Calculated properties

According to SCAN, TiAuAl (I4mm) has a near-Fermi-level density of states (DOS, window half-width ≈ 0.4 eV) of 0.561 states/eV per atom.